Formula	Space group	Case	Functional	Result	measured
C	C2/m	+1% uniaxial strain along [100]	PBEsol	hole eff. mass (directional harmonic avg.) 0.534 m₀; energy difference ΔE with respect to the unstrained lattice 2.059 meV atom⁻¹; uniaxial stress (tension positive) 11.12 GPa	C (diamond, Fd-3m): hole mass 1.1 m_e (single crystal, effective mass from Hall data, natural p-type, Hall measurements)
Al2CuAgS4	I-42m	(001) biaxial strain, ε = +1%	HSE06	cell parameter a 5.347 angstrom; cell length c 11.21 angstrom; density 3.666 g/cm^3; mean NN distance 2.320 angstrom; distance from aluminum to the closest atom in its first coordination shell 2.282 angstrom; longest center-to-vertex distance in the Al coordination polyhedron 2.282 angstrom	-